The Y–vacancy complex (Y_Ge–V_O) in quartz-type GeO2 (charge 0, spin 1/2, about C1 symmetry, nucleus: O with 2 Ge at 1.76 to 1.78 Å, 2.57 Å from the atom with the most spin) was studied in HSE (remark: this charge is never the stable one), where its isotropic ¹⁷O hyperfine coupling a equals -103 MHz, its axial ¹⁷O hyperfine coupling b (A∥ = a + 2b) equals -10.3 MHz, its quadrupole coupling eQVzz/h of ¹⁷O equals -6.88 MHz, its field-gradient asymmetry η equals 0.88, its net spin on the atom (in its Voronoi cell) equals 0.085 electrons and its net s spin on the atom (in its PAW sphere) equals 0.012 electrons.
La on Hf's site next to La on Hf's site in HfSiO4 (I41/amd) (charge 0, spin 1, about C1 symmetry, nucleus: O with 1 Si at 1.65 Å and 1 Hf at 2.09 Å, with the most spin) was studied in PBEsol on HSE06 geometries (remark: the defect's images may have set the spin's place), where its isotropic ¹⁷O hyperfine coupling a equals -15.0 MHz, its axial ¹⁷O hyperfine coupling b (A∥ = a + 2b) equals -33.9 MHz, its quadrupole coupling eQVzz/h of ¹⁷O equals -6.15 MHz and its net spin on the atom (in its Voronoi cell) equals 0.427 electrons.
Within HSE, the Mg–Ta complex (Mg_Hf–Ta_Hf) in monoclinic HfO2 (P21/c) (charge 0, spin 1/2, about C1 symmetry, nucleus: O with 1 Mg at 2.16 Å and 2 Hf at 2.17 to 2.23 Å, with the most spin) (remark: this charge is never the stable one) is found to have an isotropic ¹⁷O hyperfine coupling a of -44.9 MHz, an axial ¹⁷O hyperfine coupling b (A∥ = a + 2b) of -128 MHz, a quadrupole coupling eQVzz/h of ¹⁷O of -15.2 MHz, a field-gradient asymmetry η of 0.08, a net spin on the atom (in its Voronoi cell) of 0.876 electrons and a net s spin on the atom (in its PAW sphere) of 0.012 electrons.
Within PBEsol on HSE06 geometries, the O–Si complex (O_P–Si_Ga) in GaP (charge +1, spin 1/2, about Cs symmetry, nucleus: O with 1 Si at 1.64 Å and 1 Ga at 2.00 Å, part of the defect, 2.96 Å from the atom with the most spin) (remark: this charge is never the stable one) is found to have an isotropic ¹⁷O hyperfine coupling a of -144 MHz, an axial ¹⁷O hyperfine coupling b (A∥ = a + 2b) of -4.23 MHz, a quadrupole coupling eQVzz/h of ¹⁷O of -4.98 MHz and a net spin on the atom (in its Voronoi cell) of 0.084 electrons.
The C–Ti complex (C_O–Ti_Zr) in monoclinic ZrO2 (P21/c) (charge -1, spin 1/2, on the O site with 4 Zr at a mean 2.21 Å, about C1 symmetry, nucleus: O with 1 Ti at 2.02 Å and 2 Zr at 2.06 to 2.13 Å, 2.74 Å from the atom with the most spin) was studied in HSE (remark: this charge is never the stable one), where its isotropic ¹⁷O hyperfine coupling a equals -6.97 MHz, its axial ¹⁷O hyperfine coupling b (A∥ = a + 2b) equals -2.33 MHz, its quadrupole coupling eQVzz/h of ¹⁷O equals -1.36 MHz, its field-gradient asymmetry η equals 0.27, its net spin on the atom (in its Voronoi cell) equals 0.014 electrons and its net s spin on the atom (in its PAW sphere) equals 0.001 electrons.
La on Zr's site next to Ti on Hf's site in HfZrO4 (Pc) (polar orthorhombic phase, Hf and Zr in alternate (001) planes, charge 0, spin 1/2, about C1 symmetry, nucleus: O with 2 Zr at 2.05 to 2.18 Å and 1 Hf at 2.11 Å, 2.62 Å from the atom with the most spin) was studied in PBEsol on HSE06 geometries (remark: a lower, rearranged state exists), where its isotropic ¹⁷O hyperfine coupling a equals -4.60 MHz, its axial ¹⁷O hyperfine coupling b (A∥ = a + 2b) equals -10.7 MHz and its net spin on the atom (in its Voronoi cell) equals 0.068 electrons.
O-site Br (Br_O) in bixbyite In2O3 (charge +2, spin 1/2, about C1 symmetry, nucleus: O with 4 In at 2.12 to 2.25 Å, 2.69 Å from the atom with the most spin) was studied in HSE, where its isotropic ¹⁷O hyperfine coupling a equals -7.41 MHz, its axial ¹⁷O hyperfine coupling b (A∥ = a + 2b) equals -10.4 MHz, its quadrupole coupling eQVzz/h of ¹⁷O equals -2.16 MHz, its field-gradient asymmetry η equals 0.51, its net spin on the atom (in its Voronoi cell) equals 0.057 electrons and its net s spin on the atom (in its PAW sphere) equals 0.001 electrons.
Within HSE, an interstitial Ni atom (Ni_i) in sapphire (Al2O3) (charge -1, spin 1/2, about C1 symmetry, nucleus: O with 3 Al at 1.81 to 1.94 Å and 1 Ni at 1.98 Å, 1.98 Å from the atom with the most spin) (remark: this charge is never the stable one) is found to have an isotropic ¹⁷O hyperfine coupling a of -112 MHz, an axial ¹⁷O hyperfine coupling b (A∥ = a + 2b) of -10.5 MHz, a quadrupole coupling eQVzz/h of ¹⁷O of 2.08 MHz, a field-gradient asymmetry η of 0.41, a net spin on the atom (in its Voronoi cell) of 0.069 electrons and a net s spin on the atom (in its PAW sphere) of 0.012 electrons.
Within HSE, the vacancy–H complex (V_Y–H_i) in cubic Y2O3 (charge -1, spin 1/2, on the Y site with 6 O at a mean 2.28 Å, about C1 symmetry, nucleus: O with 3 Y at 2.15 to 2.19 Å, 3.25 Å from the atom with the most spin, mean of 2 alike) (remark: this charge is never the stable one) is found to have an isotropic ¹⁷O hyperfine coupling a of -2.82 MHz, an axial ¹⁷O hyperfine coupling b (A∥ = a + 2b) of -3.40 MHz, a quadrupole coupling eQVzz/h of ¹⁷O of -1.44 MHz, a field-gradient asymmetry η of 0.78, a net spin on the atom (in its Voronoi cell) of 0.019 electrons and a net p spin on the atom (in its PAW sphere) of 0.018 electrons.
Within DD-PBE0 on HSE06 geometries, the B–Ti complex (B_Mg–Ti_Mg) in MgO (charge -1, spin 1, about Cs symmetry, nucleus: O with 5 Mg at 1.96 to 2.07 Å, 3.68 Å from the atom with the most spin, mean of 2 alike) is found to have an isotropic ¹⁷O hyperfine coupling a of -8.56 MHz, an axial ¹⁷O hyperfine coupling b (A∥ = a + 2b) of -1.68 MHz, a quadrupole coupling eQVzz/h of ¹⁷O of 1.45 MHz and a net spin on the atom (in its Voronoi cell) of 0.020 electrons.
The Ca–vacancy complex (Ca_Ga–V_O) in monoclinic Ga2O3 (charge +3, spin 1, on the Ga site with 4 O at a mean 1.84 Å and the O site with 3 Ga at a mean 1.91 Å, about C1 symmetry, nucleus: O with 2 Ga at 1.91 to 2.07 Å and 1 Ca at 2.37 Å, with the most spin, mean of 2 alike) was studied in DD-PBE0 on HSE06 geometries, where its isotropic ¹⁷O hyperfine coupling a equals -29.4 MHz, its axial ¹⁷O hyperfine coupling b (A∥ = a + 2b) equals -63.7 MHz, its quadrupole coupling eQVzz/h of ¹⁷O equals -12.7 MHz and its net spin on the atom (in its Voronoi cell) equals 0.844 electrons.
Within DD-PBE0 on HSE06 geometries, the Mg–N complex (Mg_Ti–N_O) in anatase TiO2 (I41/amd) (charge 0, spin 1/2, about Cs symmetry, nucleus: O with 3 Ti at 1.91 to 1.99 Å, 2.69 Å from the atom with the most spin, mean of 2 alike) is found to have an isotropic ¹⁷O hyperfine coupling a of -4.61 MHz, an axial ¹⁷O hyperfine coupling b (A∥ = a + 2b) of -2.86 MHz, a quadrupole coupling eQVzz/h of ¹⁷O of -0.95 MHz and a net spin on the atom (in its Voronoi cell) of 0.017 electrons.
Sn on La's site in hexagonal La2O3 (P-3m1) (charge 0, spin 1/2, about C3v symmetry, nucleus: O with 1 Sn at 2.09 Å and 3 La at 2.46 to 2.56 Å, 2.09 Å from the atom with the most spin, mean of 3 alike) was studied in r2SCAN on HSE06 geometries (remark: this charge is never the stable one; in a test radical the isotropic part was over 25% off the all-electron value), where its isotropic ¹⁷O hyperfine coupling a equals -68.7 MHz and its axial ¹⁷O hyperfine coupling b (A∥ = a + 2b) equals -17.8 MHz.
The Mg–Cu complex (Mg_Si–Cu_i) in α-quartz SiO2 (P3221) (charge +2, spin 3/2, about C1 symmetry, nucleus: O with 1 Si at 1.68 Å and 1 Mg at 1.95 Å, with the most spin) was studied in r2SCAN on HSE06 geometries (remark: in a test radical the isotropic part was over 25% off the all-electron value), where its isotropic ¹⁷O hyperfine coupling a equals -29.3 MHz and its axial ¹⁷O hyperfine coupling b (A∥ = a + 2b) equals -39.4 MHz.